First-principles data

formula	symmetry	case	functional	remark	isotropic part of the ⁷⁷Se hyperfine interaction [MHz]	axial part b of the ⁷⁷Se hyperfine interaction (A∥ = a_iso + 2b) [MHz]
zinc-blende GaAs	F-43m	Se on As's site next to a vacancy of Ga, charge -1, spin 1/2, about Cs symmetry, nucleus: Se with 3 Ga at 2.48 Å, part of the defect, 3.8 Å from the atom with the most spin	hybrid DFT (HSE06)	probably depends on the cell's size; the isotropic part lacks core polarization; in a test radical the isotropic part was over 25% off the all-electron value	-7.25	2.42
zincblende Si0.5Ge0.5	-	Si-site Se (Se_Si), an ordered alloy, charge +1, spin 1/2, about Td symmetry, nucleus: Se with 4 Ge at 2.59 to 2.60 Å, part of the defect, 2.59 Å from the atom with the most spin	DD-PBE0 on HSE06 geometries	the isotropic part lacks core polarization	1916	0.00
beta-gallium sesquioxide	C2/m	O-site Se (Se_O), charge +3, spin 1/2, on the O site with 3 Ga at a mean 1.91 Å, about C1 symmetry, nucleus: Se with 1 O at 1.78 Å and 3 Ga at 2.51 to 2.89 Å, part of the defect and with the most spin	hybrid DFT (HSE06)	this charge is never the stable one; the isotropic part lacks core polarization; in a test radical the isotropic part was over 25% off the all-electron value	48.4	361